DFT results

HSE06 gives BaH2TeO2F4 (100) in Pmn2_1 (slab thickness = 4.1 Å) a vertical distance between the film's topmost and bottommost nuclei of 3.579 Å and a shortest interatomic distance of 0.962 Å.
r²SCAN gives the (010) surface of BaHOBr in Pnma (4.3 Å film) a vertical distance between the film's topmost and bottommost nuclei of 3.720 Å and a shortest interatomic distance of 0.962 Å.
GGA-PBEsol gives PdFeOTe (101) in P4/nmm (slab thickness = 3.5 Å) a vertical distance between the film's topmost and bottommost nuclei of 3.132 Å and a shortest interatomic distance of 1.884 Å.
GGA-PBEsol predicts that Ti3In (110) in Fm-3m (slab thickness = 6.9 Å) (remark: doubtful: the cell's symmetry or starting geometry may have kept it from a lower structure) has a vertical distance between the film's topmost and bottommost nuclei of 4.732 Å and a shortest interatomic distance of 2.744 Å.
HSE06 gives hexagonal YH3O3 (10-10) (slab thickness = 10.8 Å) a vertical distance between the film's topmost and bottommost nuclei of 10.98 Å and a shortest interatomic distance of 0.959 Å.
HSE06 gives BaH4O2Br2 (001) in C2/c (slab thickness = 11.4 Å) a vertical distance between the film's topmost and bottommost nuclei of 11.36 Å and a shortest interatomic distance of 0.963 Å.
r²SCAN predicts that NaHClBr (010) in Cm (slab thickness = 8.8 Å) has a vertical distance between the film's topmost and bottommost nuclei of 6.986 Å and a shortest interatomic distance of 1.423 Å.
HSE06 predicts that the (100) surface of CsHO in Pnma (11.0 Å film) has a vertical distance between the film's topmost and bottommost nuclei of 10.62 Å and a shortest interatomic distance of 0.961 Å.